Computed values

With RPBE, we obtain for orthorhombic SiCO4 (space group C2221, #20) a directionally averaged hole effective mass (harmonic mean) of 1.952 m₀. Calculations on cubic Ti4Ni3PtSi4 (space group P-43m, #215) with PBEsol (remark: doubtful: it includes the strain energy of another functional's geometry) yield an energy of mixing ΔE_mix (reference states: TiNiSi and TiPtSi, both in space group F-43m) of 16.59 meV atom⁻¹. With MEAM (force field), we obtain for tetragonal Ni3Fe(100) surface (space group I4/mmm, #139) (3.5 Å thick film) a surface energy of 2.1 J/m². With vdW-DF, we obtain for 1T-TiSe2 (space group P-3m1, #164) (remark: doubtful: it includes the strain energy of another functional's geometry) a ΔEf of -1.1 eV atom⁻¹. Calculations on Mg4SnGeSi2N8 (space group P1) with MACE-MPA-0 (machine-learned potential) yield a cell volume per atom of 12 Å^3/atom. Calculations on monoclinic ThTi2O6 (space group C2/m, #12) with HSE06 yield a calculated lowest direct bandgap of 4.869 eV. Calculations on trigonal GaAl5N6(10-10) surface (space group P31m, #157) (14.1 Å thick film) with LDA yield a valence band maximum below the vacuum level of 6.1 eV. Calculations on B2 YRh(110) surface (7.2 Å thick film) with PBE (remark: doubtful: it includes the strain energy of another functional's geometry) yield a surface energy of 1.3 J/m².